Calculated properties

Within LAK on r²SCAN geometries, a Zn atom (bonded to 4 O; 3.66 Å from the defect) at an O vacancy (charge 0; the missing O was bonded to 2 In and 2 Zn; nearest metals Zn at 1.6 Å, Zn at 1.8 Å, In at 1.8 Å, In at 2.5 Å and Zn at 3.7 Å) in amorphous In-Ga-Zn oxide (In:Ga:Zn = 3:1:1) (remark: such values missed their lab check; a learned potential made the glass) is found to have a ⁶⁷Zn C_Q of -30.9 MHz.
Within HISS, V_Ge close to the interface between pseudomorphic Ge and Si(001) (0.7 Å into the Ge from interface 1, at a site bonded to 2 Ge + 2 Si) (remark: one site in one model; the same calculation in HSE06 missed its lab check) is found to have an effective U for charge state -1 of 0.28 eV.
A free-standing 0.49 nm diameter [001] nanowire of Ta2Si (ditantalum silicide) in I4/mcm (6 atoms/cell, cell formula Ta4Si2, 300 K, I ∥ wire axis) was studied in PBEsol + non-self-consistent spin-orbit coupling on rescaled r²SCAN geometries (remark: not checked against measurements; very sensitive to the Fermi level; run without spin, though it may be magnetic), where its ballistic conductance for a Fermi level shift of -0.2 eV equals 2.70 G₀, its ballistic conductance for a Fermi level shift of -0.1 eV equals 2.05 G₀, its ballistic conductance for a Fermi level shift of +0.1 eV equals 1.58 G₀ and its ballistic conductance for a Fermi level shift of +0.2 eV equals 2.35 G₀.
An O atom (bonded to 3 In and 1 Zn; 3.16 Å from the defect) at an O vacancy with one H 4.2 Å away (charge -1; as H on metal; the missing O was bonded to 4 Zn; the metals nearest to the vacant site are Zn at 1.5 Å, Zn at 1.7 Å, In at 2.1 Å, Zn at 2.7 Å and Zn at 3.3 Å) in amorphous 1:1:4 indium-gallium-zinc oxide was studied in LAK on r²SCAN geometries (remark: such values missed their lab check; a learned potential made the glass; it may ionize in a larger cell; metals trap two of the electrons, and in HSE06 such forms are almost never as stable as charge +1), where its ¹⁷O quadrupolar coupling constant C_Q equals 2.29 MHz.
V_N near the Al2O3/Al0.25Ga0.75N(0001) interface (1.5 Å into Al0.25Ga0.75N from interface 1, Ga face (0001) of Al0.25Ga0.75N against Al2O3, site bonded to 1 Al + 3 Ga) was studied in TASK (remark: one site in one model; a metastable level in HSE06; the defect moves or rebonds away from this site; a lower state of another sort isn't counted; not converged with the cell's size; the same calculation in HSE06 missed its lab check), where its Et − Ev (+3/+2), Al0.25Ga0.75N equals 1.17 eV.
Ta(CH3)(NH3)Cl2* dissociation to Ta(CH3)(NH2)Cl2* + H* over ε-TaN(10-11) with N termination was studied in harmonic transition-state theory on r²SCAN+rVV10//rev-vdW-DF2 (remark: the same calculation in rev-vdW-DF2 missed its lab check on barriers), where its lg(k_fwd/s⁻¹) at 200 °C equals 4.6, its lg(k_fwd/s⁻¹) at 300 °C equals 6.1 and its lg(k_fwd/s⁻¹) at 400 °C equals 7.2.
Within hybrid DFT (HSE06), B on Si's site next to Si on Hf's site in HfSiO4 in I41/amd (in its lowest form at each charge) (remark: the pair may not be bound; its two charges lie on unlike sites or axes; not checked against measurements) is found to have a (2−/3−) thermodynamic transition level above the valence band edge of 6.17 eV, a pressure coefficient of the (-2/-3) charge transition level with respect to the valence band edge of 53 meV/GPa and a pressure coefficient of EC − ε(-2/-3) of -28 meV/GPa.
gaseous PHBr2 (name: dibromophosphine) was studied in binary-encounter-Bethe (BEB) theory on Hartree-Fock orbitals with an ωB97M-V threshold (remark: this method missed its lab check), where its peak electron-impact TICS equals 11.6 Å².
Interstitial O next to a vacancy of Mo in Al8Mo3 in C2/m (vacancy on the 4i Mo site, cell with β = 101°) was studied in RPBE (remark: not checked against measurements), where its formation energy above that of the most favorable O site, at the Al-rich extreme where the formation energy of a native defect falls to zero equals 0.30 eV, its formation energy above that of the most favorable O site, at the Mo-rich extreme where the formation energy of a native defect falls to zero equals 1.17 eV and its formation energy relative to the most stable O site, at the midpoint of the chemical potential range equals 0.30 eV.
SiH2Cl2 on CO-covered, Si-terminated CoSi2(111) (CO coverage 3.6 nm⁻²) (1.12 nm² of surface per periodic cell) was studied in r²SCAN+rVV10//rev-vdW-DF2 (remark: the same calculation in rev-vdW-DF2 missed its lab check on clean surfaces), where its adsorption energy E_ads (negative = bound) equals -0.46 eV and its ΔE_ads relative to the clean surface (positive = weaker adsorption) equals -0.10 eV.
A C atom (in CH3; bonded to 3 H, and to In of the surface) of the adsorbed product of the step InMe3 → InMe2* + Me* on clean (110) surface of InAs (coverage 0.64 × 10¹⁴ cm⁻²) was studied in r²SCAN ΔSCF on r²SCAN+rVV10 geometries (remark: not checked against measurements; the product may have lower forms), where its C 1s binding energy shift with respect to C bound to 3 H and one In in gaseous trimethylindium equals -1.58 eV, its C 1s ΔEi, initial-state part, relative to C bonded to 3 H and In in gaseous TMIn equals 0.33 eV and its final-state effect in the C 1s core-level binding energy shift with respect to C coordinated to 3 H and In in gas-phase TMIn equals -1.91 eV.
Within DFT (r2SCAN), the Al_Ga–N_i complex in hexagonal gallium(III) nitride (charge +2, C1 symmetry, local vibrational mode: the 2nd highest of 8) is found to have a change in harmonic vibrational frequency upon ¹⁵N labeling of one ¹⁴N located 1.84 Å from the Al of the defect of -8.0 cm⁻¹.
Within harmonic transition-state theory on rev-vdW-DF2, RhCl(PF3)2(ads) → Rh(PF3)2(ads) + Cl(ads) on Rh(111) at a Zn precoverage of 15.9 nm⁻² (1.57 nm² of surface per periodic cell) (remark: this method missed its lab check on clean surfaces' barriers; it may split as it lands; may be too fast, as any rise to the separated fragments isn't counted) is found to have a lg(k_fwd/s⁻¹) at 200 °C of 11.6, a lg(k_fwd/s⁻¹) at 300 °C of 11.8 and a lg(k_fwd/s⁻¹) at 400 °C of 11.9.
Within HSE06-D3(BJ)//r²SCAN+rVV10, the reaction Hf* + 4 F* + 4 H2(g) → Hf vacancy + HfH4(g) + 4 HF(g) at a top Hf atom (originally bonded to 6 F) on amorphous-phase HfOF2 (simulation cell with a 1.39 nm² cross-section parallel to the surface) (remark: r2SCAN+rVV10 missed its lab check on which materials etch; one site of one small amorphous model) is found to have an overall reaction energy per atom removed of 11.35 eV.
Within HSE06 ΔSCF on r²SCAN+rVV10 geometries, a C atom (bonded to 3 H and C; 3.8 Å above the adsorbate-free surface's top heavy atom; one of 2 alike) of intact adsorbed SiH2(NEt2)2 on dried amorphous SiO2, with strained, exposed Si and 1.4 free OH per nm² (coverage 0.69 per nm²) (remark: not checked against measurements; one small patch, and a learned potential made the glass; the surface is metastable, as it has a lower form; at best metastable, as a reacted form is lower) is found to have a ΔEB(C 1s) versus C bonded to 3 H and C in H2Si(NEt2)2 vapour of 1.07 eV.
a single zirconium adatom at the B-type step edge, with its triangular microfacet, on copper (111) was studied in transition-state theory on r²SCAN+rVV10 (remark: this method missed its lab check on barriers; the adatom is metastable, as it's lower once it enters or rearranges the surface; only a scale, as the barrier is under 3 kT), where its terrace hopping rate per path at 25 °C equals 5.6e+11 s⁻¹, its terrace hopping rate per path at 100 °C equals 7.1e+11 s⁻¹, its terrace hopping rate per path at 250 °C equals 9.4e+11 s⁻¹ and its terrace hopping rate per path at 400 °C equals 1.1e+12 s⁻¹.
the gas-phase abstraction TiCl4 + GeH3 → TiCl3 + GeH3Cl was studied in ωB97M-V//ωB97X-D3(BJ) (remark: this method missed its lab check on transition metals' reaction enthalpies), where its molar reaction enthalpy ΔrH at T = 298 K equals -62.2 kJ mol⁻¹, its Gibbs free energy of reaction at 100 °C and 1 bar equals -68.5 kJ mol⁻¹, its Gibbs free energy of reaction at 200 °C and 1 bar equals -69.8 kJ mol⁻¹, its Gibbs free energy of reaction at 300 °C and 1 bar equals -71.1 kJ mol⁻¹ and its Gibbs free energy of reaction at 400 °C and 1 bar equals -72.2 kJ mol⁻¹.
Al on Zr's site next to Cl on O's site in monoclinic ZrO2 in P21/c (charge -1, spin 1/2, on the O site with 3 Zr at a mean 2.09 Å, about C1 symmetry, nucleus: Cl with 1 Al at 2.33 Å and 2 Zr at 2.52 to 2.53 Å, part of the defect, 2.52 Å from the atom with the most spin) was studied in PBEsol on HSE06 geometries (remark: the isotropic part lacks core polarization; in a test radical the isotropic part was over 25% off the all-electron value), where its isotropic part of the ³⁵Cl hyperfine interaction equals -0.64 MHz and its b(³⁵Cl) (with A∥ = a + 2b) equals 0.56 MHz.
A C atom (bonded to 3 H and N; one of 8 alike) of intact adsorbed Hf(NMe2)4 on amorphous Si2N2O with 1.7 NH2, 3.4 OH and 3.4 NH per nm² (coverage 0.85 per nm²) was studied in PBEsol ΔSCF on r²SCAN+rVV10 geometries (remark: not checked against measurements; one small patch, and a learned potential made the glass; the surface is metastable, as it has a lower form), where its C 1s core-level shift (CLS) vs. C bonded to 3 H and N in gas-phase TDMAH, averaged over 8 such atoms equals -0.42 eV.
Within r²SCAN+rVV10 + harmonic transition-state theory on rescaled r²SCAN geometries and vibrations, migration of the S interstitial in TiSi (titanium monosilicide) in Pnma (along the [010] axis of most rapid transport, exposed to H2S and H2 at 1 bar each, treated as a dilute solid solution with no compound precipitation) (remark: not checked against measurements) is found to have a common logarithm of the permeability coefficient in atoms per metre per second at 100 °C of -41.9, a common logarithm of the permeability coefficient in atoms per metre per second at 400 °C of -14.6 and a common logarithm of the permeability coefficient in atoms per metre per second at 800 °C of -1.8.
AlP:Ge (F-43m, N_Ge = 7.6×10²⁰ cm⁻³, 3.12% of P sites) (without spin-orbit coupling, r2SCAN cell size and shape kept as before doping, periodically spaced neutral dopants, local point group -43m) was studied in LAK on r²SCAN geometries (remark: not checked against measurements; another form is close in energy, and other methods may prefer it; its carriers are neither clearly free nor bound; the valence band edge is ill-defined), where its theoretical minority-spin in-gap impurity band centroid above the valence band edge equals 0.31 eV, its theoretical lower edge of the minority-spin impurity band in the gap relative to the VBM equals 0.06 eV, its theoretical highest energy of the dopant-induced gap band in the minority spin channel with respect to the VBM equals 0.48 eV, its in-gap impurity band (IB) occupancy for minority spin equals 67 %, its degree of localisation on Ge of the minority-spin impurity band in the gap equals 32 % and its weight of the minority-spin in-gap impurity band on the neighbors of Ge equals 18 %.
Within hybrid DFT (HSE06), the As_Ge–Si_Ge complex in diamond-cubic germanium in Fd-3m (experimental lattice constants, q = +1, C_3v point group) is found to have an average distance between the defect Si and its 3 neighbouring Ge atoms in a supercell of 64 lattice sites sampled at a single k-point of 2.412 Å.
Within r²SCAN on HSE06 geometries, the Be_Al–Sc_Al complex in wurtzite aluminium nitride (0 charge state, S = 1/2, symmetry close to C1) is found to have a total spin population on the Al atoms of 0.00 electrons, a total spin population on the Be atoms of 0.00 electrons, a total spin population on the N atoms of 0.99 electrons and a total spin population on the Sc atoms of 0.00 electrons.
An N atom (in C2H8NOTi; bonded to H, 2 C and Ti; donating an H bond to O) of the adsorbed product of the step (O)2Ti(NMe2)2* + H2O → (O)2Ti(NMe2)(OH)* + HNMe2 (earlier: Ti(NMe2)4 binds at O-H and loses NMe2 as HNMe2, then the grafted group loses NMe2 as HNMe2 to another O-H) on hydroxyl-covered anatase TiO2(001) with a terminal OH density of 4.7 × 10¹⁴ cm⁻² (coverage 0.78 × 10¹⁴ cm⁻²) was studied in r²SCAN on r²SCAN+rVV10 geometries (remark: the real surface's full reconstruction is left out; one NMe2 had taken a further hydrogen beforehand, which the equation doesn't show; the product may have lower forms), where its ground-state partial charge on N from Bader analysis equals -1.25 e, its Bader atomic charge q(N) in the core-hole final state, hole charge counted equals -1.21 e and its adsorbate's uptake of Bader electrons in response to core ionisation (overstates the charge transfer) equals 0.23.
Within r²SCAN+rVV10, a short-circuited Mo(110)/ZrO2(001)/Mo(110) capacitor with a polar Pca2_1 film (8 cation planes thick, bcc Mo strained to fit the film, abrupt single-domain model, polarization counted from cubic fluorite, with 1/2 O removed and 1/2 N added for each outermost cation at its top interface) (remark: not checked against measurements; such voltages were far off in lab checks, mostly with the wrong sign) is found to have a built-in bias from the top-minus-bottom electron barrier difference at zero electric displacement of -0.45 V.
interstitial H near the interface of HfO2/SiO2 on Si(110) (1.8 Å into the amorphous SiO2 from interface 1, the upper (110) face of Si against SiO2, bonded to 1 O at charge +1, bonded to 1 Hf + 1 Si at charge -1, Fermi level at the VBM of Si, against H2 molecules) was studied in DFT (r2SCAN) (remark: one site in one model; its depth differs with its charge; not checked against measurements), where its ΔHf (q = -1) equals 1.23 eV.
Within DD-RSH-CAM, Pd on Sb's site in stibnite Sb2S3 in Pnma (on the 4c site with 5 S neighbours at a mean 2.70 Å) is found to have a nearest-neighbour Pd–S distance, charge state +1 of 2.26 Å, a Pd off-site displacement, q = +1 of 0.36 Å, a nearest-neighbour Pd–S distance, charge state 0 of 2.39 Å, a Pd off-site displacement, q = 0 of 0.35 Å, a nearest-neighbour Pd–S distance, charge state -1 of 2.38 Å and a Pd off-site displacement, q = -1 of 0.19 Å.
Within r²SCAN on HSE06 geometries, the Cl_O–Y_Al complex in alpha-aluminium oxide (charge 0, spin 1/2, about C1 symmetry, nucleus: O with 4 Al at 1.86 to 1.99 Å, 3.13 Å from the atom with the most spin) (remark: this charge is never the stable one; in a test radical the isotropic part was over 25% off the all-electron value) is found to have an a_iso(¹⁷O) of -62.0 MHz and an axial component of the ¹⁷O hyperfine tensor, (A∥ − A_iso)/2 of -2.28 MHz.
an intermediate of the gas-phase ligand exchange YCp3 + Al(CH3)3 → Y(CH3)Cp2 + Al(CH3)2Cp (singlet, with both the reactant and the product bonds) was studied in ωB97X-D3(BJ), where its d(Y–C) for the bond broken by the reaction equals 2.70 Å, its Mayer bond order (MBO) of the Y–C bond cleaved during the reaction equals 1.07, its d(Al–C) for the bond broken by the reaction equals 2.02 Å, its Mayer bond order (MBO) of the Al–C bond cleaved during the reaction equals 0.81, its r_Y–C (bond formed during the reaction) equals 2.64 Å and its Mayer bond order (MBO) of the Y–C bond created during the reaction equals 0.38.
Within r²SCAN-D4/SMD//B3LYP-D4, Si-N bond breaking by H2F3⁻(aq) in SiCN modeled as a Si(CH3)3-NHSiH3 cluster (3 additional explicit water molecules, 1 M etchant, direct pathway without adduct formation) (remark: this method missed its lab check; the change with temperature is unreliable; ωB97M-V's Si-N barriers are far below those from measured etch rates) is found to have a log10 of the reaction rate per bond in 1/s from the Eyring equation at 80 °C with 1 M etchant of 3.4.
Within DFT (LDA), Y-doped anatase TiO2 with 1 Y on the Ti sublattice and 1 Li at interstitial sites per 16 f.u. (stress-free P1 cell, most stable atomic arrangement found, axes from the ideal anatase lattice (a ≤ b), evaluated for a single domain at 0 K with strain clamped) (remark: the same calculation in r2SCAN+rVV10 missed its lab check; seems to include a switch that may be irreversible; the cell is polar, so this may be a frozen ferroelectric's response) is found to have a b-axis large-signal dielectric constant κ for a ±1 MV/cm field swing of 83.9, a change in b-axis polarization from 0 to 1 MV/cm, for the stiffer sign of the field of 5.57 μC/cm², a Wst (1 MV/cm, E ∥ b, stiffer sense) of 2.64 J/cm³, a b-axis polarization induced by a 1 MV/cm field of the softer polarity of 9.11 μC/cm² and an energy stored per unit volume in a 1 MV/cm field along the softer of the ±b directions of 2.65 J/cm³.
A surface W atom (bonded to 10 W, and to C and In of the adsorbate; level with the adsorbate-free surface's top heavy atom) beside the adsorbed product of the step InMe3 → InMe2* + Me* on bare W(110) surface (coverage 0.88 × 10¹⁴ cm⁻²) was studied in RPBE ΔSCF on r²SCAN+rVV10 geometries (remark: its lab check passed, but had no case like this; the product may have lower forms), where its W 4f7/2 BE (vs. EF, one-point calibration to experiment) equals 31.25 eV and its EB(W 4f7/2) − EB(substrate W 4f7/2) equals -0.14 eV.